- LaIr₃B₂ (P6/mmm): r2SCAN a-axis plasma energy 3.5 eV, plasma energy along the c axis 4.8 eV
- Bi(SO₃)F (P2₁/m), n-type carriers: HSE06 + spin-orbit coupling peak relaxation-time-normalized power factor at room temperature 8.4 ×10¹⁰ W/(m K² s), peak relaxation-time-normalized power factor at 600 K 24 ×10¹⁰ W/(m K² s), peak relaxation-time-normalized power factor at 900 K 41 ×10¹⁰ W/(m K² s)